Relaxed structures from a DFT study of the step MoO2Cl2 → MoOCl2* + O* on bare W(110)

They can include metastable forms, forms that only their symmetry keeps from distorting, and reference structures, such as a clean host or a free molecule. Many lattices were held, and may come from another functional. Learned potentials proposed many of the starting structures, and made any amorphous part.

A slab (2 Cl, 1 Mo, 2 O and 64 W atoms), relaxed in r2SCAN+rVV10 with the first 32 atoms held:
69
Lattice="10.9511 0 0 -3.6504 10.3248 0 0 0 19" pbc="T T F"
W 0.913 1.291 4.75
W 3.65 1.291 4.75
W 6.388 1.291 4.75
W 9.126 1.291 4.75
W 0 3.872 4.75
W 2.738 3.872 4.75
W 5.476 3.872 4.75
W 8.213 3.872 4.75
W -0.913 6.453 4.75
W 1.825 6.453 4.75
W 4.563 6.453 4.75
W 7.301 6.453 4.75
W -1.825 9.034 4.75
W 0.913 9.034 4.75
W 3.65 9.034 4.75
W 6.388 9.034 4.75
W 0 0 6.985
W 2.738 0 6.985
W 5.476 0 6.985
W 8.213 0 6.985
W -0.913 2.581 6.985
W 1.825 2.581 6.985
W 4.563 2.581 6.985
W 7.301 2.581 6.985
W -1.825 5.162 6.985
W 0.913 5.162 6.985
W 3.65 5.162 6.985
W 6.388 5.162 6.985
W -2.738 7.744 6.985
W 0 7.744 6.985
W 2.738 7.744 6.985
W 5.476 7.744 6.985
W 0.906 1.291 9.217
W 3.651 1.256 9.217
W 6.36 1.286 9.223
W 9.129 1.295 9.211
W 0.008 3.873 9.197
W 2.745 3.867 9.222
W 5.504 3.874 9.219
W 8.232 3.897 9.19
W 4.58 6.439 9.236
W -0.908 6.458 9.223
W 1.831 6.454 9.22
W 7.296 6.458 9.22
W -1.831 9.017 9.21
W 0.901 9.023 9.224
W 3.628 9.046 9.237
W 6.389 9.031 9.206
W 7.343 2.611 11.319
W -1.807 5.203 11.315
W 4.594 10.283 11.326
W 7.275 10.307 11.335
W 2.756 0.005 11.395
W -0.884 2.548 11.42
W 1.743 2.628 11.379
W 4.523 2.584 11.429
W 0.926 5.166 11.354
W 3.62 5.166 11.358
W 2.728 7.749 11.374
W 5.484 7.721 11.36
W -2.733 7.752 11.353
W 0.017 7.781 11.364
W 6.369 5.152 11.514
W 1.889 10.28 11.655
O 3.032 1.662 12.588
Mo 6.055 2.294 13.384
O 5.557 0.461 13.527
Cl 8.727 2.667 13.574
Cl 6.175 4.731 14.01

A slab (2 Cl, 1 Mo, 2 O and 64 W atoms), relaxed in rev-vdW-DF2 with the first 32 atoms held:
69
Lattice="10.9511 0 0 -3.6504 10.3248 0 0 0 19" pbc="T T F"
W 0.913 1.291 4.75
W 3.65 1.291 4.75
W 6.388 1.291 4.75
W 9.126 1.291 4.75
W 0 3.872 4.75
W 2.738 3.872 4.75
W 5.476 3.872 4.75
W 8.213 3.872 4.75
W -0.913 6.453 4.75
W 1.825 6.453 4.75
W 4.563 6.453 4.75
W 7.301 6.453 4.75
W -1.825 9.034 4.75
W 0.913 9.034 4.75
W 3.65 9.034 4.75
W 6.388 9.034 4.75
W 0 0 6.985
W 2.738 0 6.985
W 5.476 0 6.985
W 8.213 0 6.985
W -0.913 2.581 6.985
W 1.825 2.581 6.985
W 4.563 2.581 6.985
W 7.301 2.581 6.985
W -1.825 5.162 6.985
W 0.913 5.162 6.985
W 3.65 5.162 6.985
W 6.388 5.162 6.985
W -2.738 7.744 6.985
W 0 7.744 6.985
W 2.738 7.744 6.985
W 5.476 7.744 6.985
W 0.907 1.292 9.226
W 3.652 1.261 9.228
W 6.36 1.285 9.234
W 9.13 1.295 9.218
W 0.007 3.872 9.206
W 2.747 3.866 9.228
W 5.504 3.873 9.229
W 8.233 3.897 9.196
W 4.58 6.439 9.245
W -0.907 6.459 9.232
W 1.83 6.452 9.229
W 7.295 6.457 9.231
W -1.831 9.017 9.22
W 0.904 9.025 9.234
W 3.63 9.045 9.245
W 6.388 9.032 9.219
W 7.349 2.611 11.333
W -1.811 5.199 11.342
W 2.762 0.001 11.413
W -0.88 2.547 11.439
W 1.746 2.631 11.396
W 0.924 5.172 11.374
W 3.622 5.163 11.376
W -2.732 7.75 11.377
W 2.731 7.747 11.398
W 5.485 7.723 11.386
W 0.014 7.775 11.389
W 4.593 10.29 11.353
W 7.274 10.305 11.36
W 4.525 2.58 11.453
W 6.362 5.147 11.531
W 1.889 10.274 11.659
O 3.023 1.661 12.623
Mo 6.088 2.25 13.42
O 5.538 0.441 13.563
Cl 8.771 2.751 13.597
Cl 6.143 4.693 14.029

A slab (2 Cl, 1 Mo, 2 O and 64 W atoms), relaxed in PBEsol with the first 32 atoms held:
69
Lattice="10.9511 0 0 -3.6504 10.3248 0 0 0 19" pbc="T T F"
W 0.913 1.291 4.75
W 3.65 1.291 4.75
W 6.388 1.291 4.75
W 9.126 1.291 4.75
W 0 3.872 4.75
W 2.738 3.872 4.75
W 5.476 3.872 4.75
W 8.213 3.872 4.75
W -0.913 6.453 4.75
W 1.825 6.453 4.75
W 4.563 6.453 4.75
W 7.301 6.453 4.75
W -1.825 9.034 4.75
W 0.913 9.034 4.75
W 3.65 9.034 4.75
W 6.388 9.034 4.75
W 0 0 6.985
W 2.738 0 6.985
W 5.476 0 6.985
W 8.213 0 6.985
W -0.913 2.581 6.985
W 1.825 2.581 6.985
W 4.563 2.581 6.985
W 7.301 2.581 6.985
W -1.825 5.162 6.985
W 0.913 5.162 6.985
W 3.65 5.162 6.985
W 6.388 5.162 6.985
W -2.738 7.744 6.985
W 0 7.744 6.985
W 2.738 7.744 6.985
W 5.476 7.744 6.985
W 0.906 1.283 9.194
W 3.651 1.26 9.198
W 6.357 1.278 9.199
W 9.125 1.276 9.18
W -0.002 3.875 9.195
W 2.743 3.875 9.203
W 5.503 3.874 9.198
W 8.235 3.905 9.169
W 4.586 6.438 9.218
W -0.895 6.457 9.216
W 1.842 6.455 9.196
W 7.296 6.455 9.206
W -1.831 9.014 9.187
W 0.903 9.025 9.211
W 3.629 9.043 9.224
W 6.386 9.029 9.199
W 10.941 0.003 11.312
W 1.783 2.597 11.325
W 7.358 2.574 11.268
W 3.614 5.149 11.321
W 9.076 5.226 11.312
W 2.738 7.739 11.338
W 5.488 7.723 11.33
W -2.719 7.75 11.32
W 0.023 7.79 11.326
W 4.617 10.324 11.329
W 2.761 0 11.363
W -0.863 2.54 11.367
W 4.503 2.575 11.409
W 0.955 5.151 11.37
W 6.386 5.105 11.498
W 1.928 10.288 11.626
O 3.042 1.649 12.562
Cl -0.613 4.287 13.198
Mo 6.101 2.285 13.298
O 5.65 0.438 13.491
Cl 6.444 4.591 14.001
